According to hybrid DFT (HSE06), M'-YTaO4 in P2/c has a net magnetic moment μ of 0.00 Bohr magnetons per atom.

According to DFT (r2SCAN), Mn3Fe2Ga2 in I4/mmm has a net magnetic moment μ of 0.00 Bohr magnetons per atom.

At the r2SCAN+rVV10 level, Au2RbIBr6 in P1 shows a net magnetic moment μ of 0.00 Bohr magnetons per atom.

At the DFT (PBE) level, EuIBr in Pnma shows a net magnetic moment μ of 2.33 Bohr magnetons per atom.

According to r2SCAN0, Al2Be2O5 in C2/m has a net magnetic moment μ of 0.00 Bohr magnetons per atom.

According to r2SCAN+rVV10, Ni2YGe2 in I4/mmm has a net magnetic moment μ of 0.00 Bohr magnetons per atom.

According to DFT (PBE), TaCs3S4 in Cmc21 has a net magnetic moment μ of 0.00 Bohr magnetons per atom.

At the DFT (PBE) level, Mg3OI4 in Ima2 shows a net magnetic moment μ of 0.00 Bohr magnetons per atom.